DFT results

Crystal	System	Functional	Remark	Result
Si vacancy near the interface of nitrided SiO₂ on the polar faces of 4H-SiC	1.3 Å into the 4H-SiC from interface 2, the C face, (000-1), of 4H-SiC against nitrided SiO2, at a site bonded to 2 C + 2 N	r2SCAN	one site in one model; one charge is only metastable; includes a wider rearrangement of the stack; the same calculation in HSE06 missed its lab check	trap energy ET − EV for the -2/-3 transition, with EV of 4H-SiC 2.89 eV
C dangling bond (backed by three Si) with added OH near the interface of Al2O3 on 4H-SiC(0001)	1.1 Å into the 4H-SiC from interface 2, the C face, (000-1), of 4H-SiC against Al2O3	r2SCAN	one site in one model; one charge is only metastable; a lower structure may be missing; the passivant also bonds to other atoms; the passivant doesn't stay bonded at the defect; the defect moves or rebonds away from this site; its depth differs with its charge; the same calculation in HSE06 missed its lab check	trap energy ET − EV for the +1/0 transition, with EV of 4H-SiC -0.02 eV